## HfRuSn in F-43m
SCAN results
volume: 20.6 Å³ per atom

## Cd3Hg2Se2Te3 in R3m
optB88-vdW+U results
computed band gap: 0.00 eV

## BaHN in Pnma
DFT (PBEsol) results
remark: doubtful
mean electronic relative permittivity: 5.040
long-wavelength refractive index (mean over directions): 2.245

## ZnSc2SeS3 in Cm
SevenNet-0 (machine-learned potential) results
lowest optical phonon at the zone centre (negative if imaginary): 76.50 cm⁻¹

## silver calcium yttrium fluoride (AgCaYF6) in P3
HSE06 hybrid DFT results
mean electron mass: 0.68 electron masses

## thortveitite (Sc2Si2O7), ε_[001] = +0.5%, uniaxial
B1WC results
computed smallest direct gap: 6.298 eV

## ZnAl2Se3Te in P1
DFT-LDA results
remark: doubtful
hole mass (harmonic mean over directions): 0.349 m_e

## LaCN2I in P21/m
r2SCAN meta-GGA results
mean distance from the I site to its 16 nearest neighbours: 3.533 Å